Simulation summary

clean copper (110) surface, ordered monolayer of the amine C8H19N (R-NH2 → RNH2*, R = octyl), packing density 5.58 molecules/nm², 1 per supercell by rev-vdW-DF2 (remark: not checked against measurements) → bare-surface work function Φ0 4.74 eV
bare θ-TaN(0001), ending in Ta, ordered monolayer of the phosphonic acid C4H11O3P (R-PO(OH)2 → RPO3H* + ½ H2, R = butyl), 3.84 molecules per nm², 2 per cell by rev-vdW-DF2 (remark: not checked against measurements) → bare-surface work function Φ0 5.26 eV